Calculated properties

formula; symmetry; functional; result
CsRbAuP; P21/m; r2SCAN+rVV10; "me*[010] 0.27 mₑ; electron effective mass me* at 12° from the (001) normal 0.45 mₑ; electron effective mass at 12° from the a axis 0.50 mₑ"
triclinic C6H8O4Zn; P-1; r2SCAN+rVV10; "electron m* at 19° relative to [1−1−1] 2.4 mₑ; electron m* at 17° relative to [01−1] 6.7 mₑ; electron m* at 33° relative to [111] 11 mₑ"
tetragonal Tl2SnIBrCl2; I4mm; r2SCAN+rVV10; "in-plane electron effective mass m*ab 0.24 mₑ; electron effective mass along the c axis 49 mₑ"
monoclinic CsVF5; C2/c; r2SCAN+U; electron effective mass along the c axis 32 mₑ
monoclinic C7H6ClNO5; P21; r2SCAN+rVV10; "electron effective mass along the c axis 4.0 mₑ; me*[010] 4.4 mₑ; electron effective mass m* parallel to the reciprocal axis a* 9.5 mₑ"
tetragonal ZnGa2SiAs4; I-42m; r²SCAN; "in-plane electron effective mass m*ab 0.15 mₑ; electron effective mass along the c axis 0.16 mₑ"
SrCuScSe2S; Cmcm; r²SCAN; "electron m* (∥ a) 0.41 mₑ; me*[010] 0.89 mₑ; electron effective mass along the c axis 1.2 mₑ"
hexagonal NdHoH2Cl4; P-6m2; r2SCAN+rVV10; "in-plane electron effective mass m*ab 2.4 mₑ; electron effective mass along the c axis 49 mₑ"
tetragonal AgTeOF3; P42/n; r²SCAN; "in-plane electron effective mass m*ab 4.8 mₑ; electron effective mass along the c axis 2.7 mₑ"
triclinic MgMn5Ti(PO4)6; P1; r2SCAN+U; "electron m* at 5° relative to [11−1] 1.6 mₑ; electron m* at 17° relative to [101] 6.9 mₑ; electron m* at 22° relative to [1−10] 18 mₑ"
orthorhombic K2SrCuCl5; Cmc21; r2SCAN+rVV10; "electron m* (∥ a) 0.34 mₑ; electron effective mass along the c axis 0.49 mₑ; me*[010] 0.59 mₑ"
orthorhombic TlNb3VCl11; Pnma; r2SCAN+U; me*[010] 24 mₑ